Q: What does rev-vdW-DF2 give for diffusion of the Si vacancy along the coincidence interface of Pnma NiSi(010) with two sheets of graphene (matched at 4:21 surface cells, rotated by 12.6°, graphene strained by 2.4% and 1%) (remark: the same calculation in r2SCAN missed its lab check; an idealized interface)?
A: The ΔEm ([100]) is 1.21 eV, the ΔEm ([00-1]) is 1.21 eV, the lowest-direction migration energy relative to bulk is 0.28 eV and the migration barrier in the easiest direction minus the bulk's, plus the segregation energy is -0.92 eV.

Q: What does r²SCAN give for the Sc vacancy on Sc/Si-terminated CrB-type ScSi(010) (ideal cut, lowest-energy termination) (remark: this method missed its lab check on pure metals' adatoms; uses lower magnetic states in which it wasn't relaxed)?
A: The migration energy Em for motion along [001] is 2.98 eV, the Arrhenius activation energy for diffusion (formation + migration) in direction [001], stoichiometric material at 300 °C is 3.59 eV, the migration energy barrier transverse to [001] is 3.15 eV and the Q⊥ (E_f + Em) for diffusion perpendicular to [001], stoichiometric crystal at 300 °C is 3.77 eV.

Q: What does r²SCAN give for vanadium interstitial migration in Ge-I (path: the lowest for long-range travel, charge +2)?
A: The barrier height for migration is 1.00 eV.

Q: What does r²SCAN give for Zr_Al–V_Al defect complex in Al3Zr (space group Pm-3m) (remark: this method missed its lab check on diffusion in compounds)?
A: The barrier height for migration is 1.00 eV and the Q (formation plus migration), stoichiometric crystal at 300 °C is 2.77 eV.